Crystal	Case	Theory	Remark	Result
initially bare 4H-SiC(11-20), after adsorbing 1.9 I per nm²	reaction 1/2 I2(g) → I(surface), 1.07 nm² cell	rev-vdW-DF2//r²SCAN+rVV10	r2SCAN+rVV10 missed its lab check on metals	mean reaction energy (from zero up to this coverage) -1.50 eV
initially clean Si(111)-(2×2) adatom–rest-atom surface after adsorption of 1.3 Cl atoms per nm²	reaction 1/2 Cl2(g) → Cl(surface), 1.53 nm² supercell	RPBE//r²SCAN+rVV10	r2SCAN+rVV10 missed its lab check on metals	mean reaction energy (from zero up to this coverage) -2.28 eV
clean Au(100) surface after uptake of 11.9 F atoms/nm²	reaction 1/2 F2(g) → F(surface), 1.34 nm² supercell	r²SCAN+rVV10	this method missed its lab check; a rebuilt layer, which a real surface needn't reach	mean reaction energy (from zero up to this coverage) -1.92 eV; mean reaction energy (from 8.9 per nm² up to this coverage) -1.73 eV
clean Ir(100) surface after uptake of 10.2 Cl atoms/nm²	reaction Cl(g) → Cl(surface), 1.18 nm² supercell	RPBE//r²SCAN+rVV10	r2SCAN+rVV10 missed its lab check	mean reaction energy (from zero up to this coverage) -2.43 eV
initially bare Rh(111), after adsorbing 8.0 I per nm²	reaction HI(g) → I(surface) + 1/2 H2(g), 0.75 nm² cell	r²SCAN+rVV10	this method missed its lab check; r2SCAN+rVV10's magnetism here may be an artefact	mean reaction energy (from zero up to this coverage) -1.59 eV
initially clean ZrN(100) with 2.4 nm⁻² of N replaced, each by 2 O	reaction N(surface) + 2 H2O(g) → 2 O(surface) + NH3(g) + 1/2 H2(g), 0.84 nm² supercell	r²SCAN+rVV10	not checked against measurements; a rebuilt layer, which a real surface needn't reach	mean reaction energy (from zero up to this coverage) -2.13 eV; mean reaction energy (from 1.2 per nm² up to this coverage) -2.35 eV
Ge(100)-(2×1), with one H on each dimer atom, after replacing 6.3 H per nm² by F	reaction H(surface) + HF(g) → F(surface) + H2(g), 1.28 nm² cell	r²SCAN+rVV10	this method missed its lab check on metals	mean reaction energy (from zero up to this coverage) -0.28 eV; mean reaction energy (from 4.7 per nm² up to this coverage) -0.16 eV
clean Ru(101̄0) surface after uptake of 6.5 H atoms/nm²	reaction H(g) → H(surface), 0.92 nm² supercell	rev-vdW-DF2//r²SCAN+rVV10	r2SCAN+rVV10 missed its lab check; its electronic state is in doubt; r2SCAN+rVV10's magnetism here may be an artefact	mean reaction energy (from zero up to this coverage) -3.00 eV
α-quartz SiO2(10-10) with 7.6 vicinal silanols per nm², after adsorbing 0.8 HCl per nm²	reaction HCl(g) → HCl(surface, split or whole), 1.31 nm² cell	(RPA+rSE)@PBEsol//r²SCAN+rVV10	not checked against measurements	mean reaction energy (from zero up to this coverage) -0.30 eV
HfN(100) surface carrying 19.6 adsorbed fluorine atoms per nm², with no adsorbates beforehand	reaction HF(g) → F(surface) + 1/2 H2(g), 0.81 nm² supercell	RPBE//r²SCAN+rVV10	not checked against measurements; a rebuilt layer, which a real surface needn't reach; the slab may be too thin	mean reaction energy (from zero up to this coverage) -1.71 eV
SrO-terminated, hydroxylated and reconstructed tetragonal SrTiO₃(001) surface with two-Sr-bridging OH and lattice OH, after exchanging 6.6 OH per nm² for Cl	reaction OH(surface) + 1/2 Cl2(g) → Cl(surface) + 1/2 O2(g) + 1/2 H2(g), 1.21 nm² supercell	rev-vdW-DF2//r²SCAN+rVV10	not checked against measurements; a rebuilt layer, which a real surface needn't reach	mean reaction energy (from zero up to this coverage) 0.91 eV
rearranged surface-fluorinated m-HfO₂(1̄11) slab bearing F, with HF adsorbed at an areal density of 6.1 nm⁻²	reaction HF(g) → HF(surface, split or whole), 1.31 nm² supercell	rev-vdW-DF2//r²SCAN+rVV10	not checked against measurements; a rebuilt layer, which a real surface needn't reach	mean reaction energy (from zero up to this coverage) -1.10 eV; mean reaction energy (from 4.6 per nm² up to this coverage) -1.00 eV
hydroxylated m-ZrO₂ (001) surface, bridging OH density 7.5 nm⁻², following replacement of 5.6 OH nm⁻² by Br	reaction OH(surface) + HBr(g) → Br(surface) + H2O(g), 1.07 nm² supercell	r²SCAN+rVV10	not checked against measurements	mean reaction energy (from zero up to this coverage) 0.02 eV; mean reaction energy (from 3.7 per nm² up to this coverage) 0.11 eV
initially bare amorphous Al2O3, after replacing 7.2 O per nm² by 2 F each	reaction O(surface) + 2 HF(g) → 2 F(surface) + H2O(g), 1.11 nm² cell	HSE06//r²SCAN+rVV10	not checked against measurements; a rebuilt layer, which a real surface needn't reach; one patch of a glass that a learned potential made; the slab may be too thin	mean reaction energy (from 5.4 per nm² up to this coverage) -1.22 eV
clean rutile SnO₂(110) surface after O → 2 F exchange at 0.8 O sites per nm²	reaction O(surface) + 2 HF(g) → 2 F(surface) + H2O(g), 1.29 nm² supercell	rev-vdW-DF2//r²SCAN+rVV10	not checked against measurements; sensitive to the slab's thickness	mean reaction energy (from zero up to this coverage) -1.79 eV
GaN(101̄0) with NH₂ singly capping each uppermost Ga and H singly capping each uppermost N, 1.0 NH₂ per nm² of which are substituted by Br	reaction NH2(surface) + 1/2 Br2(g) → Br(surface) + 1/2 N2(g) + H2(g), 0.99 nm² supercell	RPBE//r²SCAN+rVV10	not checked against measurements	mean reaction energy (from zero up to this coverage) -0.75 eV